First-principles data

Task: estimate the r²SCAN result for Zn2Cu3Y2 (C2/m, #12).
Answer: resistivity–mean free path product along the worst axis 19.4 ×10⁻¹⁶ Ω m²

Task: estimate the r²SCAN result for Ga5Ca (I4/mmm, #139).
Answer: resistivity–mean free path product along the worst axis 135 ×10⁻¹⁶ Ω m²

Q: What does r²SCAN give for GaCu2Mg3Ca2 (Cm, #8)?
A: The resistivity–mean free path product along the worst axis is 27.4 ×10⁻¹⁶ Ω m².

Q: What does r²SCAN give for Ag2YbSe2 (P-3m1, #164)?
A: The resistivity–mean free path product along the worst axis is 286 ×10⁻¹⁶ Ω m².

Task: estimate the r²SCAN result for Ni2ErSi2 (I4/mmm, #139).
Answer: resistivity–mean free path product along the worst axis 11.6 ×10⁻¹⁶ Ω m²

Q: What does r²SCAN give for Ga2Pt4ScY (P-6m2, #187)?
A: The resistivity–mean free path product along the worst axis is 22.0 ×10⁻¹⁶ Ω m².

Q: What does r²SCAN give for Pd7Se2 (P21/c)?
A: The resistivity–mean free path product along the worst axis is 28.7 ×10⁻¹⁶ Ω m².

Task: estimate the r²SCAN result for NiZrHf (Cm, #8).
Answer: resistivity–mean free path product along the worst axis 22.3 ×10⁻¹⁶ Ω m²